Computed values

formula; symmetry; system; theory; remark; result
Tl₅Se₃; R3̄m, No. 166; -; PBEsol with the coupling to phonons; -; electronic specific heat coefficient γ 8.99 mJ/(mol K²)
CsLiMoO4; P3c1; -; r2SCAN+U; -; V/N 19.8 A^3/atom
Ba3Ga2N4; Pnna; -; r²SCAN; -; computed direct band gap 2.14 eV
YCd₂In; P4/mmm, No. 123; -; r²SCAN; -; ρ(300 K) 20.0 micro-ohm cm
thallium tricyanomethanide; P1̄, No. 2; -; r²SCAN; without LO-TO splitting; top zone-centre optical mode 2274 cm⁻¹
As2SeS2; Pna21; -; r2SCAN+D4; -; volumetric mass density 3.78 g cm⁻³
BaIn₂P₂; P6₃/mmc, No. 194; temperature: 300; Boltzmann equation in r2SCAN; -; "lattice thermal conductivity (κxx + κyy + κzz)/3 at 300 K (r2SCAN, BTE) 6.52 W/m-K; off-diagonal share of the lattice thermal conductivity at 300 K from r2SCAN Boltzmann transport 1 %"
YbRhH₃; Pm3̄m, No. 221; -; r²SCAN; -; net spin moment 0.00 μB/atom